Simulation summary

[r2SCAN on HSE06 geometries] wurtzite GaN, Ru atom occupying a Ga lattice site (Ru_Ga), charge 0, spin 1/2, about Cs symmetry, nucleus: Ga with 4 N at 1.95 to 1.96 Å, 3.24 Å from the atom with the most spin, mean of 2 alike: ⁶⁹Ga quadrupole coupling constant = 4.57 MHz, net unpaired spin inside the atomic Voronoi polyhedron = 0.005 electrons
[PBEsol on HSE06 geometries] beta-Ga2O3, Cl atom occupying an O lattice site adjacent to a Li atom occupying a Ga lattice site (Cl_O–Li_Ga), charge 0, spin 1/2, on the Ga site with 4 O at a mean 1.84 Å and the O site with 3 Ga at a mean 1.91 Å, about C1 symmetry, nucleus: Ga with 4 O at 1.82 to 1.89 Å, 1.89 Å from the atom with the most spin: ⁶⁹Ga quadrupole coupling constant = -20.6 MHz, net unpaired spin inside the atomic Voronoi polyhedron = -0.003 electrons